## H-terminated Si(001)-(2×1) under −3.0% in-plane strain, reaction SiH4(g) + H* → SiH3* + H2(g) (exchange with a surface group; the molecule's Si atom gives one of its own H atoms to the leaving group, and takes the surface's) at a surface Si atom, 2.22 nm² simulation cell
r²SCAN+rVV10 results
d(Si-Si) of the new bond, product: 2.34 angstrom
d_Si-H (new bond, final state): 1.49 angstrom

## H-covered 4H-SiC(000-1) with bilayer steps, apart from the reacting sites, reaction SiHCl(g) → SiHCl* (addition to dangling bonds; the Si atom bridges the two sites) at an atom of a step's edge and the lower terrace's nearest (bare Si and bare C), 2.62 nm² simulation cell
r²SCAN+rVV10 results
d(Si-Si) of the new bond, product: 2.50 angstrom
d_Si-C (new bond, final state): 1.91 angstrom